{"compound": "atomic Si adsorbed on Mo(110) precovered with 10.7 Si per nm²", "system": "1.12 nm² cell", "method": "rev-vdW-DF2", "remark": "this method missed its lab check on clean surfaces; an adsorbed state may be short-lived", "formation energy (against SiH4(g) and H2(g)) [eV]": -0.79, "change in adsorption energy from the clean surface (positive if weaker) [eV]": 0.37}
{"compound": "PH surface species on NiSi(010) with Ni and Si in the outermost layer (axis lengths b < a < c)", "method": "RPBE//rev-vdW-DF2", "remark": "the same calculation in rev-vdW-DF2 missed its lab check", "formation energy (against PH3(g) and H2(g)) [eV]": -0.99}
{"compound": "Si-terminated hexagonal MoSi2(10-11) with adsorbed CH3CHCH", "method": "r2SCAN+rVV10//rev-vdW-DF2", "remark": "the same calculation in rev-vdW-DF2 missed its lab check", "formation energy (against CH4(g) and H2(g)) [eV]": 2.18}
{"compound": "incoming C atom adsorbed on Rh(111) with 4.0 CHC per nm² already on the surface", "system": "in-plane cell area 1.01 nm²", "method": "rev-vdW-DF2", "remark": "this method missed its lab check on clean surfaces; the surface itself rearranges; the layer rearranges into a lower form than its reference", "formation energy (against CH4(g) and H2(g)) [eV]": 1.76, "change in adsorption energy from the clean surface (positive if weaker) [eV]": 0.36}
{"compound": "adsorbed CH3C(CH2)C(CH2)(CH3)O on Ru(0001)", "method": "r2SCAN+rVV10//rev-vdW-DF2", "remark": "the same calculation in rev-vdW-DF2 missed its lab check", "formation energy (against CH4(g), H2O(g) and H2(g)) [eV]": 4.30}
{"compound": "SiCl2F adsorbed on Si-terminated ZrSi2(021) (axes c < a < b)", "method": "optB88-vdW//rev-vdW-DF2", "remark": "the same calculation in rev-vdW-DF2 missed its lab check", "formation energy (against HF(g), SiH4(g), HCl(g) and H2(g)) [eV]": -4.03}
{"compound": "interstitial oxygen in low-density amorphous InGaZnO4 (4.75 g/cm³)", "system": "at a site where it rests at charge 0 as a peroxide ion, with O bonded to Ga at 1.89 Å, In at 2.15 Å, and O bonded to Zn at 2.05 Å, In at 2.22 Å, Fermi level at the conduction band minimum, against ½O2", "method": "HSE", "remark": "a learned potential made the glass; not checked against measurements, and a related check on crystals missed; one site in one model; includes a lasting rearrangement of the glass", "formation energy (charge 0) [eV]": 1.04, "formation energy (charge -2) [eV]": -1.47}
{"compound": "Mo(NH)(PF3)3 adsorbate on the mixed molybdenum/nitrogen termination of beta-Mo2N(001)", "method": "RPBE//rev-vdW-DF2", "remark": "the same calculation in rev-vdW-DF2 missed its lab check; some starts fell apart, so it may be short-lived", "formation energy (against Mo(s), HF(g), PH3(g), NH3(g) and H2(g)) [eV]": -4.47}
{"compound": "SiICH3 surface species on a Mo5Si3(110) slab with silicon termination", "method": "rev-vdW-DF2", "remark": "this method missed its lab check", "formation energy (against CH4(g), SiH4(g), HI(g) and H2(g)) [eV]": -1.75}
{"compound": "SiH2Cl adsorbed on Si-terminated TiSi(210) (axes b < c < a)", "method": "optB88-vdW//rev-vdW-DF2", "remark": "the same calculation in rev-vdW-DF2 missed its lab check", "formation energy (against SiH4(g), HCl(g) and H2(g)) [eV]": -1.92}
{"compound": "Co(cyclo[CCHCHCHCH]) adsorbed on Si-terminated CoSi2(111) precovered with 2.0 Co(Cp) per nm²", "system": "in-plane cell area 1.49 nm²", "method": "RPBE//rev-vdW-DF2", "remark": "the same calculation in rev-vdW-DF2 missed its lab check on clean surfaces", "formation energy (against Co(s), CH4(g) and H2(g)) [eV]": 6.76}
{"compound": "one extra H2O molecule (intact or dissociated into two OH groups) in amorphous In-Ga-Zn-O (In:Ga:Zn = 2:1:1)", "system": "at a site beside a void where it rests at charge 0 as two hydroxyls, with O bonded to Ga at 1.86 Å, Zn at 1.95 Å, and O bonded to Ga at 2.03 Å, Zn at 2.05 Å, In at 2.21 Å, Fermi level at the conduction band minimum, against water vapour", "method": "HSE", "remark": "a learned potential made the glass; not checked against measurements, and a related check on crystals missed; without dispersion; one site in one model", "formation energy (charge 0) [eV]": -0.56}